First-principles data

| Compound | Case | Functional | Remark | Result |
|---|---|---|---|---|
| short-circuited TiN(111)/wz-Al<sub>0.67</sub>Sc<sub>0.33</sub>N(0001)/TiN(111) heterostructure with each electrode terminated by its Ti plane | 8 cation planes thick, ordered alloy with zigzag chains of the rarer cation, rock-salt TiN strained to fit the film, abrupt single-domain model, with Ru in place of the metal of the electrode's first plane at its top interface, at the top electrode | TASK on r²SCAN+rVV10 geometries | the same calculation in r2SCAN+rVV10 missed its lab check; the electrode is strained by up to 5.6%; an electrode reconstructed; includes any change in the interface's bonding | change in the electron barrier on polarization switching (pointing away from the electrode minus toward it) -0.05 eV |
| Mo/o-Hf<sub>0.5</sub>Zr<sub>0.5</sub>O<sub>2</sub>/Mo stack in short circuit ((001)-oriented Pca2_1 film, (110)-oriented metal) | 8 cation planes thick, ordered alloy, bcc Mo strained to fit the film, abrupt single-domain model, polarization counted from cubic fluorite, with Ru in place of the metal of the electrode's first plane at its top interface, at the top electrode | TASK on r²SCAN+rVV10 geometries | the same calculation in r2SCAN+rVV10 missed its lab check; an electrode reconstructed; includes any change in the interface's bonding | change in the electron barrier on polarization switching (pointing away from the electrode minus toward it) -0.79 eV |
| W/o-Hf<sub>0.5</sub>Zr<sub>0.5</sub>O<sub>2</sub>/W stack in short circuit ((001)-oriented Pca2_1 film, (110)-oriented metal) | 8 cation planes thick, ordered alloy, bcc W strained to fit the film, abrupt single-domain model, polarization counted from cubic fluorite, with Al in place of all the outermost cations and 1/2 O removed for each outermost cation at its top interface, at the top electrode | TASK on r²SCAN+rVV10 geometries | the same calculation in r2SCAN+rVV10 missed its lab check; includes any change in the interface's bonding | change in the electron barrier on polarization switching (pointing away from the electrode minus toward it) 0.98 eV |
| a shorted capacitor of polar (Pca21) Hf0.5Zr0.5O2 (001) between Ti-ended TiN(111) electrodes | 8 cation planes thick, ordered alloy, rock-salt TiN strained to fit the film, abrupt single-domain model, polarization counted from cubic fluorite, with Ru in place of the metal of the electrode's first plane at its top interface, at the bottom electrode | r²SCAN+rVV10 | this method missed its lab check; includes any change in the interface's bonding | change in the electron barrier on polarization switching (pointing away from the electrode minus toward it) 0.78 eV; effective screening length 0.060 Å |
| (0001)-oriented wurtzite Al<sub>0.67</sub>Sc<sub>0.33</sub>N between shorted (110)-oriented molybdenum electrodes | 8 cation planes thick, ordered alloy with zigzag chains of the rarer cation, bcc Mo strained to fit the film, abrupt single-domain model, with W in place of the metal of the electrode's first plane at its top interface, at the bottom electrode | PBEsol on r²SCAN+rVV10 geometries | the same calculation in r2SCAN+rVV10 missed its lab check; includes any change in the interface's bonding | change in the electron barrier on polarization switching (pointing away from the electrode minus toward it) -0.32 eV |
| W/o-ZrO<sub>2</sub>/W stack in short circuit ((001)-oriented Pca2_1 film, (110)-oriented metal) | 8 cation planes thick, bcc W strained to fit the film, abrupt single-domain model, polarization counted from cubic fluorite, with 1/2 O added for each outermost cation at its top interface, at the bottom electrode | PBEsol on r²SCAN+rVV10 geometries | the same calculation in r2SCAN+rVV10 missed its lab check; includes any change in the interface's bonding | change in the electron barrier on polarization switching (pointing away from the electrode minus toward it) -0.35 eV |
| short-circuited Ni(001)/PbZr<sub>0.5</sub>Ti<sub>0.5</sub>O<sub>3</sub>(001)/Ni(001) capacitor with a tetragonal P4mm film | 16 cation planes thick, ending in (Zr,Ti)O2 below and PbO above, ordered alloy, fcc Ni strained to fit the film, single domain, at the bottom electrode | PBEsol with a finer k-mesh on r²SCAN+rVV10 geometries | the same calculation in r2SCAN+rVV10 missed its lab check; an interface reacted; carriers spilled into the film in r2SCAN+rVV10, so barriers and fields reflect a pinned band edge, not the interface; includes any change in the interface's bonding | change in the electron barrier on polarization switching (pointing away from the electrode minus toward it) 1.44 eV |
| short-circuited TaN(111)/Hf<sub>0.5</sub>Zr<sub>0.5</sub>O<sub>2</sub>(001)/TaN(111) capacitor with a polar Pca2_1 film and Ta-terminated electrodes | 8 cation planes thick, ordered alloy, rock-salt TaN strained to fit the film, abrupt single-domain model, polarization counted from cubic fluorite, with 1/2 O removed and 1/2 N added for each outermost cation at its top interface, at the bottom electrode | TASK on r²SCAN+rVV10 geometries | the same calculation in r2SCAN+rVV10 missed its lab check; an electrode reconstructed; a band edge is near the Fermi level in r2SCAN+rVV10, so carriers may spill into the film; electrons in the film probably pin an interface's barrier; includes any change in the interface's bonding | change in the electron barrier on polarization switching (pointing away from the electrode minus toward it) -1.00 eV |
| short-circuited Ru/wz-AlN/Ru heterostructure with all layers (0001)-oriented | 8 cation planes thick, hcp Ru strained to fit the film, abrupt single-domain model, with 1/3 N removed for each outermost cation at its top interface, at the top electrode | TASK on r²SCAN+rVV10 geometries | the same calculation in r2SCAN+rVV10 missed its lab check; includes any change in the interface's bonding | change in the electron barrier on polarization switching (pointing away from the electrode minus toward it) 2.14 eV |
| short-circuited Pt(111)/Hf<sub>0.5</sub>Zr<sub>0.5</sub>O<sub>2</sub>(111)/Pt(111) capacitor with the film in the ferroelectric Pca2_1 phase | 6 cation planes thick, ordered alloy, fcc Pt strained to fit the film, abrupt single-domain model, polarization counted from cubic fluorite, with Nb in place of all the outermost cations and 1/2 O added for each outermost cation at its top interface, at the top electrode | PBEsol with a finer k-mesh on r²SCAN+rVV10 geometries | the same calculation in r2SCAN+rVV10 missed its lab check; an electrode reconstructed; rough, as the potential in the film isn't linear; includes any change in the interface's bonding | change in the electron barrier on polarization switching (pointing away from the electrode minus toward it) 0.02 eV |